Simulation summary

Within DD-PBE0, substitutional H on an O site (H_O) in low-density amorphous InGaZnO₄ (5.24 g/cm³) (average over sites) (remark: a learned potential made the glass; not checked against measurements; some of its traps are shallow in r2SCAN, and may ionise in a larger cell) is found to have a transition level below conduction band (+1/-1) of 0.06 eV and a transition level below conduction band (+1/-1, after any downhill hop at each charge) of -0.08 eV.